First-principles data

At the rVV10 level, ordered Sn<sub>0.25</sub>Si<sub>0.25</sub>Ge<sub>0.5</sub> (P-4m2, #115) shows a formation energy of 0.08 eV per atom.
At the DFT (PBE) level, GaO<sub>6</sub>Pb<sub>2</sub>Sb (P4/mmm, #123) shows a formation energy of -1.34 eV per atom.